Calculated properties

We ran r²SCAN+rVV10 on Cs2GeSe2S (space group C2/m, No. 12) and found that its Cs 5p PDOS per atom integrated over occupied states is 6.0, its barycentre of the filled part of the Cs 5p band referenced to the valence band edge E_v is -7.68 eV, its Ge 4s PDOS per atom integrated over occupied states is 1.2, its barycentre of the filled part of the Ge 4s band referenced to the valence band edge E_v is -9.31 eV, its Ge 4p PDOS per atom integrated over occupied states is 2.2 and its Se 4p PDOS per atom integrated over occupied states is 4.9. We ran r²SCAN on ZnTi3 (space group Pmmn, No. 59) and found that its 3d-projected local density of states at the Fermi level per eV per titanium atom is 0.72 and its 3d-projected local density of states at the Fermi level per eV per zinc atom is 0.018. We ran r²SCAN+rVV10 on YSbTe (space group Pnma, No. 62) and found that its energy separation between the two highest valence bands is 0.00 eV. When Nb8Ir (space group Fmmm) is calculated with r²SCAN, the reflectivity at 450 nm is 60 %, the reflectivity at 550 nm is 66 %, the reflectivity at 633 nm is 66 % and the reflectivity at 650 nm is 66 %. We ran r²SCAN+rVV10 on NbSeS (space group P6_3mc, No. 186) and found that its formation energy relative to the convex hull is 10 meV per atom, its cohesive energy (E_coh) is 5.30 eV/atom and its ρ is 5.41 g/cm³. When AlGaSeS (space group P3m1, No. 156) is calculated with r²SCAN+rVV10, the calculated bandgap is 1.6 eV. We ran r²SCAN on Y5Co2Al (space group I4/mcm) and found that its shear modulus is 23.7 GPa, its Young's modulus E is 62.4 GPa, its Poisson's coefficient ν is 0.32, its ρ is 4.96 g/cm³, its bulk modulus (K) is 56.6 GPa and its A^U is 1.3. When AlCe3S6 (space group Cmc2_1, No. 36) is calculated with r²SCAN, the calculated bandgap is 0.7 eV. We ran r²SCAN+rVV10 on USrTl2Se4 (space group P2/m, No. 10) and found that its formation energy relative to the convex hull is 19 meV per atom, its cohesive energy (E_coh) is 4.29 eV/atom, its ρ is 7.12 g/cm³ and its energy of formation including the spin-orbit interaction is -1.316 eV/atom. We ran r²SCAN on CrZr6Sb2 (space group P-62m, No. 189) and found that its magnitude of the Sb quadrupole coupling constant is 27.0 MHz and its highest-frequency Sb NQR line is 8.09 MHz. When PdCe2S4 (space group Fdd2, No. 43) is calculated with r²SCAN, the spacing between the uppermost valence band and the next one of like spin is 0.35 eV. We ran r²SCAN on Ta8Nb2Al (space group P-1) and found that its calculated bandgap is 0.0 eV. When NpInRb2O6 (space group Fm-3m, No. 225) is calculated with HSE, the calculated smallest valence-to-conduction band separation at the same k-point is 2.81 eV, the bandgap calculated with spin–orbit coupling (SOC) is 2.35 eV and the calculated lowest direct energy gap with spin–orbit effects is 2.37 eV. We ran r²SCAN+U on NaMgCrF6 (space group P-31c) and found that its average on-site plus induced spin moment μ_s per Cr is 3 Bohr magnetons. We ran r²SCAN on Er4Te4O26S4 (space group P-1, No. 2) and found that its Pugh ratio (K/G) is 1.10, its longitudinal sound velocity is 3.45 km s⁻¹, its sound velocity v_T (shear mode) is 2.21 km s⁻¹, its average elastic wave velocity v_m is 2.43 km s⁻¹, its T_Debye is 295 K and its minimum lattice thermal conductivity κ_min is 0.73 W/(m·K). When Ga8CuMg2 (space group P4/mmm, No. 123) is calculated with r²SCAN, the optical dielectric constant (real part, 633 nm) is -38 and the Im(ε) at 633 nm is 28. When LiNa5Br6 (space group C2/m, No. 12) is calculated with r²SCAN+rVV10, the electron DOS effective mass is 0.33 m_e, the CB effective density of states at room temperature is 4.8e+18 per cm³, the energy separation between the two lowest conduction bands is 1.54 eV, the effective mass (holes) is 2.3 m_e, the m_h* (DOS) is 5.4 m_e and the effective density of states at the valence band edge at room temperature is 3.1e+20 per cm³. When GaIr4Mn3 (space group Pmmm, No. 47) is calculated with r²SCAN, the Ga 4p PDOS per atom integrated over occupied states is 2.4 and the occupied Ga 4p band centre relative to E_F is -4.74 eV. We ran r²SCAN on AlZnRh2 (space group Pmma, No. 51) and found that its reflectivity at 450 nm is 50 %, its reflectivity at 550 nm is 50 %, its reflectivity at 633 nm is 51 % and its reflectivity at 650 nm is 52 %. We ran HSE on UCoI6 (space group P-1, No. 2) and found that its calculated smallest valence-to-conduction band separation at the same k-point is 2.50 eV. When Cr3P2O8 (space group P-1, No. 2) is calculated with r²SCAN+U, the formation energy per atom is -2.3 eV/atom. When Cr2PtO8 (space group C2/m, No. 12) is calculated with r²SCAN+rVV10, the m_h* (DOS) is 6.2 m_e, the effective density of states at the valence band edge at room temperature is 3.9e+20 per cm³ and the energy separation between the two highest valence bands is 0.62 eV. We ran r²SCAN on Ir5Ni2Y2 (space group R-3m, No. 166) and found that its shear modulus is 84.0 GPa, its Young's modulus E is 224 GPa, its Poisson's coefficient ν is 0.33, its ρ is 14.2 g/cm³, its bulk modulus (K) is 221 GPa and its A^U is 0.31. We ran r²SCAN+rVV10 on the 121Sb Mössbauer effect in CdCa2Sb2 (space group Cmc2_1, No. 36) and found that its ⟨δ⟩ relative to InSb is 1.07 mm/s.